First-principles data

## C49 HfSi2 (space group Cmcm), dilute P solute
r2SCAN results
remark: it replaces Si
enthalpy of solution at saturation: 1.18 eV
solute relaxation volume: -1.3 Å³ per solute atom

## Y8Si11 (space group Imm2), single gold impurity atom
r2SCAN results
remark: it replaces Si
enthalpy of solution at saturation: 0.32 eV
solute relaxation volume: 9.9 Å³ per solute atom

## Ti3Ge (space group I-4), single phosphorus impurity atom
r2SCAN results
remark: it replaces Ge
enthalpy of solution at saturation: 0.25 eV
solute relaxation volume: -5.8 Å³ per solute atom

## tetragonal Fe2B (space group I4/mcm), dilute F solute on B's site
r2SCAN results
enthalpy of solution at saturation: 4.53 eV
solute relaxation volume: 7.8 Å³ per solute atom
magnetic moment of the solute atom: 0.2 Bohr magnetons

## Zn7Ru9Sb8 (space group Fm-3m), single aluminum impurity atom
r2SCAN results
remark: it replaces Zn
enthalpy of solution at saturation: 0.17 eV
solute relaxation volume: 0.7 Å³ per solute atom

## B20 CoSi (space group P213), dilute Ru solute
r2SCAN results
remark: it replaces Co
enthalpy of solution at saturation: 0.49 eV
solute relaxation volume: 5.8 Å³ per solute atom

## FeWB (space group Pnma), single sulfur impurity atom
r2SCAN results
remark: it replaces B
enthalpy of solution at saturation: 2.37 eV
solute relaxation volume: 5.2 Å³ per solute atom

## Al8C3N4 (space group R-3m), dilute O solute on N's site
r2SCAN results
enthalpy of solution at saturation: 0.06 eV
solute relaxation volume: 0.0 Å³ per solute atom